DFT results

[r²SCAN+rVV10] unsupported 8-cation-layer (101) slab cleaved from ferroelectric o-Hf0.5Zr0.5O2 (Pca21), polar c axis, layer-by-layer Hf/Zr ordering, OH⁻ and H⁺ adsorbed on the positive and negative faces respectively, each at 2 per 37 Å² (remark: not checked against measurements; includes the effect of the field from its faces' net charge; it may have no barrier to the lower form; only metastable): excess stress per surface in the direction of the 5.04 Å cell edge (positive values tensile) = 1.35 N/m, surface excess stress per side of the slab, at right angles to the 5.04 Å cell axis (negative if compressive) = 3.99 N/m, excess shear stress abs(σ_12) per slab surface (axis 1 along the 5.04 Å lattice vector) = 2.54 N/m